First-principles data

Calculations on the C-H pair (interstitial C and interstitial H) in Mo [Im-3m] (108-site supercell, 2.05 Å apart, sharing 3 host neighbours, C beside 6 Mo, H beside 4 Mo) with DFT-r2SCAN yield a change in relaxation volume upon pair formation of -0.2 Å3, a max. displacement of a matrix atom of 0.39 Å, a QTAIM atomic charge q(C) of -1.45 e, a shortest C-Mo interatomic distance of 1.95 Å, a QTAIM atomic charge q(H) of -0.47 e and a shortest H-Mo interatomic distance of 1.75 Å.

With DFT-r2SCAN, we obtain for a pair of substitutional Mn and Ti atoms on the Cu sublattice of Cu [Fm-3m] (supercell of 108 sites, pair distance 3.56 Å, ideal sites 3.57 Å apart, 4 shared host neighbours) a change in relaxation volume upon pair formation of 0.0 Å3, a max. displacement of a matrix atom of 0.06 Å, a QTAIM atomic charge q(Mn) of 0.73 e, a shortest Mn-Cu interatomic distance of 2.56 Å, an off-center displacement of Mn of 0.00 Å and a QTAIM atomic charge q(Ti) of 1.39 e.

Calculations on the C-H complex (off-center substitutional C at the Ni site, interstitial H) in NiSi [Pnma] (MnP-type structure, 96-site supercell, separation 2.71 Å, 1 shared host neighbour, C with 4 Si and 1 Ni neighbours, H with 3 Ni and 2 Si neighbours) with DFT-r2SCAN yield a change in relaxation volume upon pair formation of 0.3 Å3, a max. displacement of a matrix atom of 0.63 Å, a QTAIM atomic charge q(C) of -2.53 e, a shortest C-Si interatomic distance of 1.89 Å, an off-center displacement of C of 0.93 Å and a QTAIM atomic charge q(H) of -0.31 e.

Calculations on the Ta-N pair (Ta on Ru's site and interstitial N) in Ru [P63/mmc] (96-site supercell, 4.29 Å apart, sharing 1 host neighbour, N beside 6 Ru) with DFT-r2SCAN yield a change in relaxation volume upon pair formation of 0.0 Å3, a max. displacement of a matrix atom of 0.14 Å, a QTAIM atomic charge q(Ta) of 1.36 e, a shortest Ta-Ru interatomic distance of 2.65 Å, an off-center displacement of Ta of 0.01 Å and a QTAIM atomic charge q(N) of -1.09 e.

With DFT-r2SCAN, we obtain for the substitutional-interstitial Cu-O pair (Cu on the Ru site) in RuAl [Pm-3m] (CsCl-structured host, 108-site supercell, separation 4.71 Å, disjoint first-neighbour shells, local environment of O: 2 Al, 3 Ru) a change in relaxation volume upon pair formation of 0.0 Å3, a max. displacement of a matrix atom of 0.32 Å, a QTAIM atomic charge q(Cu) of -0.68 e, a shortest Cu-Al interatomic distance of 2.63 Å, an off-center displacement of Cu of 0.02 Å and a QTAIM atomic charge q(O) of -1.42 e.